| Compound | Symmetry | observed | Method | Modulus of elasticity in shear [GPa] | Young's modulus of elasticity [GPa] |
|---|---|---|---|---|---|
| TiTeO5 | P21/c | - | r2SCAN+rVV10 | 87 | 217 |
| Ti7Rh10Ga3 | Cm | - | r2SCAN | 48 | 134 |
| NiAs2O4 | P42/mbc | - | r2SCAN | 31 | 81 |
| Fe5Co4 | I4/mmm | - | r2SCAN | 110 | 280 |
| HfSnO4 | Cmmm | - | r2SCAN | 104 | 268 |
| MgAl2S4 (magnesium thioaluminate) | P-3m1 | - | r2SCAN+rVV10 | 25 | 62 |
| AcNi2As2 | Pnma | - | r2SCAN | 51 | 132 |
| Pr2Ti2O5S2 | I4/mmm | - | r2SCAN | 59 | 155 |
| BaAlSiO4F | P21/c | - | r2SCAN | 32 | 83 |
| VB2 (vanadium diboride) | I41/amd | VB2 (P6/mmm): Young's modulus = 510 GPa | r2SCAN | 241 | 570 |
| Co3NiAlSi3 | R3 | - | r2SCAN | 123 | 311 |
| Cu2CdSiSe4 | Pmn21 | - | r2SCAN | 26 | 68 |
| Cu2MgGeSe4 | I-42m | - | r2SCAN | 25 | 66 |
| ZrCuSiAs-type LaZnAsO | - | - | r2SCAN | 42 | 106 |
| D0a NbPt3 | - | - | r2SCAN | 90 | 244 |
| SrO2 (strontium peroxide) | I4/mmm | - | r2SCAN+rVV10 | 52 | 130 |